{"formula": "substitutional defect Sn_Si in an unsupported WSi2N4 sheet one monolayer thick", "xc": "DFT-HSE06", "favoured charge state q for EF in the middle of the gap [e]": -1, "stable charge state, max. [e]": 0.00, "most negative stable charge state [e]": -2}
{"formula": "nitrogen ad-atom on a single freestanding sheet of 2H-phase MoTe2", "xc": "r2SCAN+rVV10", "favoured charge state q for EF in the middle of the gap [e]": 0.00}
{"formula": "Bi on In's site in free-standing monolayer InSe", "xc": "r2SCAN+rVV10", "favoured charge state q for EF in the middle of the gap [e]": 0.00}
{"formula": "Ga adatom on a freestanding GaS monolayer", "xc": "rev-vdW-DF2", "favoured charge state q for EF in the middle of the gap [e]": 1}
{"formula": "Ta_Zr point defect in suspended monolayer 1T-ZrS2", "xc": "rev-vdW-DF2", "favoured charge state q for EF in the middle of the gap [e]": 1}
{"formula": "N replacing one S atom in isolated 1L puckered SnS", "xc": "rev-vdW-DF2", "favoured charge state q for EF in the middle of the gap [e]": -1}
{"formula": "Ti_Se in free-standing monolayer 2H-WSe2", "xc": "r2SCAN+rVV10", "favoured charge state q for EF in the middle of the gap [e]": 0.00}
{"formula": "H_ad–Zr_Mo complex, free-standing 2H-phase MoS2 single layer", "xc": "r2SCAN+rVV10", "favoured charge state q for EF in the middle of the gap [e]": -1}
{"formula": "Mo on Se's site beside a vacancy of Se across the layer in free-standing monolayer 2H-MoSe2", "xc": "r2SCAN+rVV10", "favoured charge state q for EF in the middle of the gap [e]": 0.00}
{"formula": "isolated Cl adatom on an unsupported hBN monolayer", "xc": "DFT-HSE06", "favoured charge state q for EF in the middle of the gap [e]": -1, "stable charge state, max. [e]": 0.00, "most negative stable charge state [e]": -1}
{"formula": "substitutional defect Sb_Sn in an unsupported SnO sheet one monolayer thick", "xc": "DFT-HSE06", "remark": "a further charge may be stable", "favoured charge state q for EF in the middle of the gap [e]": 1, "stable charge state, max. [e]": 1, "most negative stable charge state [e]": -2}
{"formula": "Cl on S's site in free-standing monolayer PdS2 (pentagonal)", "xc": "dielectric-dependent range-separated hybrid r2SCAN", "favoured charge state q for EF in the middle of the gap [e]": 0.00, "stable charge state, max. [e]": 1, "most negative stable charge state [e]": -1}